PBEsol predicts that AuGeAs (R3m) has a shear modulus (Hill average) of 27.21 GPa, a Young's modulus (Hill average) of 71.31 GPa, an elastic constant C11 of 86.38 GPa, an elastic constant C12 of 21.57 GPa and an elastic constant C13 of 35.94 GPa.

r2SCAN gives MgCdZn$_2$S$_4$ (Amm2) a lowest optical phonon at the zone centre (negative if imaginary) of 55.20 cm⁻¹, a mean electronic relative permittivity of 4.995 and a long-wavelength refractive index (mean over directions) of 2.235.

PBEsol predicts that Cu2ZnGeTe4 (I-42m) has a lowest optical phonon at the zone centre (negative if imaginary) of 51.36 cm⁻¹.

HISS+SOC gives Sc2Au3Zn (P-3m1) a calculated band gap of 0.00 eV.

rev-vdW-DF2 predicts that Ti$_2$Ge$_5$C$_7$ (R3m) ((0001)-plane biaxial strain: +2.4%) has a calculated smallest direct gap of 1.602 eV.

HSE06 predicts that Y$_3$Sc$_2$AlN$_6$ (Cmmm) has a calculated band gap of 1.27 eV.

r2SCAN predicts that AuGaSe2 (I-42m) has a formation energy of -0.42 eV/atom.

Experiment gives unstrained CdS (sphalerite, F-43m) a band gap of 2.4 eV. DD-PBE0 gives zinc-blende CdS (F-43m) (+3% biaxial strain in the (111) plane) a calculated band gap of 1.84 eV.

r2SCAN gives Ga$_2$AlBP$_4$ (Amm2) a lattice constant a of 3.698 Å, a lattice constant b of 7.441 Å, a lattice constant c of 10.52 Å, a density of 3.456 g/cm³, a mean distance to the nearest neighbour of 2.180 Å and a shortest distance from Ga to its first shell of neighbours of 2.282 Å.

r2SCAN gives FrPdO2 (Cmcm) a lowest optical phonon at the zone centre (negative if imaginary) of 41.82 cm⁻¹.

PBEsol+SOC predicts that B8 aluminum arsenide has a density of states within about 0.2 eV of the Fermi level of 0.201 states/eV per atom and a mean Fermi velocity of 6.547 10⁵ m/s.

r2SCAN+SOC gives LaRhAu$_2$ (I4/mmm) a calculated band gap of 0.00 eV.